1. Pt2Sn12Ta5Se22 (P1), no spin: r2SCAN+rVV10 formation energy -0.58 eV per atom
2. Mg16ReAs7N24 (Pm): r2SCANh volume 12.0 Å³ per atom